DFT results

PdMoHf2 (P4/mmm, No. 123)
functional: TM
formation energy: -0.44 eV/atom

ZnAuAgSiSe4 (I-4, No. 82)
functional: LDA
formation energy: -0.16 eV/atom

NbTaO2I6 (Cm, No. 8)
functional: r2SCAN+D3(BJ)-ATM
remark: doubtful: it includes the strain energy of another functional's geometry
formation energy: -1.44 eV/atom

Ca2Zn3S4Te (R3m)
functional: PET-OMAD-S (machine-learned potential)
formation energy: -1.01 eV/atom

In4GaAsSb4 (Imm2)
functional: r²SCAN
formation energy: -0.25 eV/atom

GaCuPt2 (Fm-3m, No. 225)
functional: r2SCAN+D3(BJ)-ATM
formation energy: -0.46 eV/atom

NiAuO2 (R-3m, No. 166)
functional: HSE06
formation energy: -0.68 eV/atom

RbLaF4 (P4/mmm)
functional: r²SCAN
formation energy: -4.02 eV/atom